Simulation summary

formula & space group & functional & result \\
\hline
TiBe16Si15As32 & I-4 & r2SCANh & computed Eg (with SOC) 1.51 eV; density 4.12 g/cm^3; E_compound − E_competing phases 23 meV per atom \\
tetragonal Al16SnSi7Se8 & No. 82 & r2SCANh & computed Eg (with SOC) 1.65 eV; density 3.01 g/cm^3; E_compound − E_competing phases 80 meV per atom \\
Mg3ZnGa8Sn4N16 & I-4m2 & r2SCANh & computed Eg (with SOC) 2.18 eV; density 5.83 g/cm^3; E_compound − E_competing phases 41 meV per atom \\
monoclinic Zn24TaV15O64 & No. 8 & HSE06 hybrid DFT & computed Eg (with SOC) 4.33 eV \\